DFT results

Task: estimate the LAK on r²SCAN geometries result for an O atom (bonded to 1 In, 1 Ga and 2 Zn; 3.12 Å from the defect) at interstitial H (charge +1; as a hydroxyl; nearest metals Zn at 2.4 Å, In at 2.6 Å, In at 2.7 Å, Ga at 2.9 Å and In at 3.4 Å) in amorphous InGaZnO4 of low density (5.53 g/cm³) (remark: such values missed their lab check; a learned potential made the glass; includes a lasting rearrangement of the glass).
Answer: quadrupole coupling C_Q of ¹⁷O 3.75 MHz